Formula  Space group  System  Method  Remark  Energy relative to the P42/mmc structure [meV/atom]
rock-salt ZnO  Fm-3m  started as C2/c  PBE  -  -164.5
palladium oxide (PdO)  F-43m, no. 216  -  TPSS  doubtful: it includes the strain energy of another functional's geometry  688.9